{"compound": "La1 O1 P1 Zn1", "space_group": "R-3m, #166", "system": "-1.5% uniaxial strain parallel to [11-20]", "method": "HSE03", "remark": "without LO-TO splitting", "ω_max(Γ) [cm^-1]": 423}
{"compound": "C1 Hf4 N3", "space_group": "Cmmm, #65", "method": "PET-OMAD-S (machine-learned potential)", "remark": "without LO-TO splitting", "ω_max(Γ) [cm^-1]": 646}